r2SCAN+U gives cubic Cu6DyNaO8 [No. 200] (remark: 4f moments left out) a largest atomic moment of 0.59 μB, a magnetisation of 0.00 T and a lead of parallel spins over the best other order of -71 meV per magnetic atom.
r2SCAN gives a (001) slab of monoclinic NbZr3C [No. 12] a surface energy of 2.09 J/m2.
r2SCAN gives monoclinic Sn2Be2As3P [No. 5] a volume of 21.7 Å³/atom.
HSE06 predicts that monoclinic Cd2HgS3 [No. 9] has a lattice thermal conductivity in its best direction at 300 K by the Boltzmann equation in HSE06 of 2.38 W/(m K).